First-principles data

Crystal; Symmetry; Functional; Result
cesium manganese iodide; P63/mmc, hexagonal; r²SCAN+U+rVV10; "average volume of cesium atoms by Bader partitioning 41.0 Å^3; average volume of manganese atoms by Bader partitioning 13.2 Å^3; average volume of iodine atoms by Bader partitioning 48.0 Å^3"
La3Co2Al3; C2/m, monoclinic; r2SCAN; "average volume of lanthanum atoms by Bader partitioning 23.7 Å^3; average volume of cobalt atoms by Bader partitioning 21.3 Å^3; average volume of aluminum atoms by Bader partitioning 21.5 Å^3"